HISS predicts that a Si dangling bond (backed by two Si and one Ge, a centre of the Pb family) with B in place of the Si near the interface of SiO2 on biaxially strained Si0.75Ge0.25(001) (in-plane lattice constant of Si) (0.9 Å into the Si0.75Ge0.25 from interface 1) (remark: one site in one model; shallow levels aren't counted) has a stable charge with the Fermi level at the VBM of Si0.75Ge0.25 of 0.00 e and a stable charge with the Fermi level at the CBM of Si0.75Ge0.25 of -1 e.